Within non-spin-polarized r2SCAN+rVV10//rev-vdW-DF2 in VASP, the reaction CH3C(O)2CHC(CH3)O* → CH3C(CH)O* + CH3C(O)O* on Ru(0001) (remark: the same calculation in rev-vdW-DF2 missed its lab check; these minima needn't be the lowest) is found to have a forward barrier from the local minimum just before the transition state of 0.210 eV and a reverse barrier from the local minimum just after the transition state of 1.578 eV.
gaseous Ru(CH3)Cp(CO)2 was studied in ωB97M-V//PBE0-D3(BJ), where its ground-state spin multiplicity equals 1.
Within LAK ΔSCF on r2SCAN geometries, an O atom (bonded to 2 Ti at 1.73 to 2.19 Å and 1 Hf at 2.10 Å; 3.0 Å from the defect's centre; 2.1 Å into the monoclinic HfO2(010) from the electrode's outer plane) at Al on Hf's site (3.4 Å into the monoclinic HfO2(010) from the electrode's outer plane) in a stack of monoclinic HfO2(010) between TiN(001) electrodes with 7.5 more O per nm² (remark: atoms' shifts narrowly missed their lab check; one small model of the interface; the oxide's binding energies are probably too high) is found to have a core-level O 1s binding energy (from the Fermi level, calibrated to one measured line) of 529.74 eV.
Within RPBE, the Σ29 (520)[001] symmetric tilt grain boundary in bcc Mo (remark: the same calculation in r2SCAN missed its lab check) is found to have a grain boundary energy of 1.948 J/m².
Within r2SCAN, the recoil ejection of N from the surface of bare GaN(101̄0) surface (kick 50° from the outward normal at a random open azimuth to the N atom, which has 3 N-Ga bonds to the surface and is outermost, 0.99 nm² cell at 0 K) (remark: on a coarse k-mesh that may miss the band edges) is found to have a calculated band gap of the slab (before the kick) of 1.92 eV.
Within LAK on r2SCAN geometries, an O atom (bonded to 3 In and 1 Ga; 3.11 Å from the defect) at an O vacancy (charge 0; the missing O was bonded to 2 In and 2 Zn; nearest metals In at 2.0 Å, In at 2.2 Å, Zn at 2.6 Å, Zn at 3.1 Å and In at 3.7 Å) in amorphous mixed oxide of indium, gallium and zinc in the atomic proportions 2:1:2 (remark: such values missed their lab check; a learned potential made the glass; it may ionize in a larger cell) is found to have a quadrupole coupling C_Q of ¹⁷O of 2.87 MHz.
A La substitutional on Zn (La_{Zn}) in ZnInGaO₄ in R3m, rhombohedral (ordered model, charge +1, no free-carrier scattering, 1e20 defects/cm³, averaged over directions) was studied in PBEsol (partly with r2SCAN force constants) + T-matrix and Boltzmann transport (remark: the same calculation in r2SCAN missed its lab check on dopants that give free carriers; the defect's scattering is probably a little low; the real, disordered material conducts heat much less well), where its lattice thermal conductivity at 200 K equals 20.8 W/(m K), its lattice thermal conductivity at 400 K equals 10.7 W/(m K) and its lattice thermal conductivity at 600 K equals 7.38 W/(m K).
Within PBEsol, migration of the F interstitial in face-centered cubic Pt (path: the lowest for long-range travel) (remark: this method missed its lab check) is found to have a lowest principal value of the saddle's elastic dipole less the ground state's orientation average (positive if it expands the crystal) of -5.2 eV, a middle principal value of the saddle's elastic dipole less the ground state's orientation average (positive if it expands the crystal) of -0.4 eV and a highest principal value of the saddle's elastic dipole less the ground state's orientation average (positive if it expands the crystal) of 7.4 eV.
Within scalar-relativistic PBE0, an isolated pair of neutral Sr and Ru atoms (lowest electronic state found, head-on collision, by centre-of-mass energy) (remark: not checked against measurements) is found to have a distance of closest approach (at 1 eV) of 1.856 Å, a distance of closest approach (at 3 eV) of 1.743 Å, a distance of closest approach (at 10 eV) of 1.567 Å, a distance of closest approach (at 30 eV) of 1.370 Å, a distance of closest approach (at 100 eV) of 1.127 Å and a distance of closest approach (at 300 eV) of 0.905 Å.
Within a collision-limit estimate on PBE0-D3(BJ), the gas-phase reaction Ni(C2Me2)(CO)3 → Ni(C2Me2)(CO)2 + CO (C2Me2: 2-butyne) (remark: not checked against measurements) is found to have a log10 of an upper bound on the high-pressure rate constant in s⁻¹ (200 °C) of 12.2 and a log10 of an upper bound on the high-pressure rate constant in s⁻¹ (300 °C) of 13.0.
A suspended (110)-oriented film, 1.3 nm in thickness, of Al₃Sc in Pm3̄m, cubic (9 atomic layers, both faces Al-terminated, 300 K, current along [1-10]) was studied in r2SCAN (remark: not checked against measurements), where its ballistic conductance per width equals 7.24 G₀/nm, its ballistic conductance per cross-sectional area equals 0.432 ×10¹⁵ S/m², its ratio to the bulk's ballistic conductance per area equals 0.755 and its ratio to the bulk's conductivity (at the same constant relaxation time) equals 0.442.
Within r2SCAN, the anti-phase boundary on the (110) plane in GaP in F4̄3m, cubic (after sliding sideways from the ideal structure, with 10×10²⁰ free holes per cm³) is found to have an expansion normal to the fault of -0.001 Å.
Within HSE06 ΔSCF on r2SCAN+rVV10 geometries, a surface Zn atom (bonded to 4 O; 2.6 Å below the surface's top heavy atom; one of 8 alike) of hydroxylated wurtzite ZnO(10-10), with 3.0 terminal OH, 3.0 bridging OH and 3.0 H2O per nm² (remark: its calibration, in a metal, may not carry over) is found to have a core-level Zn 2p3/2 binding energy (from the vacuum level, calibrated to one measured line) of 1026.08 eV.
Within LAK on r2SCAN geometries, a Zn atom (neighbours O at 1.94, 2.00, 2.02 and 2.03 Å; nearest metal Zn at 2.78 Å; 4.99 Å from the defect) at an O vacancy holding one H (charge 0; as H on metal; the missing O was bonded to 1 Ga and 3 Zn; nearest metals Ga at 1.9 Å, Zn at 2.4 Å, Zn at 2.6 Å, Ga at 2.8 Å and Zn at 2.9 Å) in amorphous Ga-Zn oxide (Ga:Zn = 1:1) (remark: a learned potential made the glass; this form is never the stable one in HSE06) is found to have a net s spin on the atom (in its PAW sphere) of -0.003 electrons, a net p spin on the atom (in its PAW sphere) of 0.002 electrons and a net d spin on the atom (in its PAW sphere) of 0.012 electrons.
The anti-phase boundary on the (110) plane in AlSb in F4̄3m, cubic (with 10×10²⁰ free electrons per cm³) was studied in HSE06 on r2SCAN geometries (remark: not checked against measurements; the cell has little or no gap), where its fault energy equals 400 mJ/m².
Within PBE0-D3(BJ)/SMD//B3LYP-D4, the aqueous reaction HBr + Sn(OH)2(CH3)(OSn(OH)2(CH3)) → SnBr(OH)2(CH3) + Sn(OH)3(CH3) (undissociated molecules at 1 mol/L in pure water, no explicit solvent) (remark: checked against only a few measurements) is found to have a Gibbs energy of reaction at 25 °C of -91.1 kJ/mol.